Calculated properties

At the DFT (r2SCAN) level, ordered Ba₁.₅Sr₀.₅GeSe₄ [Pm] (remark: doubtful: the cell and its end members may not have kept one structure) shows an energy of mixing from Ba2GeSe4 and Sr2GeSe4 in the P21/m structure of -2.478 meV/atom.